DD-r2SCAN predicts that the C-F pair (C_i–F_i) in 4H-SiC (in its lowest form at each charge) (remark: the spin is unsure; not checked against measurements) has a relaxation volume (charge -1, Fermi level at the valence band top) of 17.5 Å³, a relaxation volume (charge -1, Fermi level at the conduction band bottom) of 17.0 Å³, a slope of the formation energy with tensile biaxial strain in the (001) plane (charge -1, Fermi level at the valence band top) of -481 meV/%, a slope of the formation energy with tensile strain under uniaxial stress along [100] (charge -1, Fermi level at the valence band top, minimum over orientations) of -298 meV/% and a slope of the formation energy with tensile strain under uniaxial stress along [100] (charge -1, Fermi level at the valence band top, maximum over orientations) of -139 meV/%.